First-principles data

Compound & Space group & System & Method & Remark & Result \\
\hline
Nb-W-Mo-Co compound NbWMoCo$_5$ & Amm2 & neutral Co vacancy (site 1 of 3), 32 atoms/cell & r2SCAN & doubtful & density of states within about 0.4 eV of the Fermi level 0.877 states/eV per atom; spin polarisation near the Fermi level -11.49 %; net spin moment of the cell 13.1 μB; largest spin moment on one atom 1.591 μB \\
gold bismuth arsenide AuBi$_2$As & R3m & Sn dopant on a Bi site (site 1 of 2), 7.14% Sn doping & r2SCAN & - & density of states within about 0.4 eV of the Fermi level 0.424 states/eV per atom \\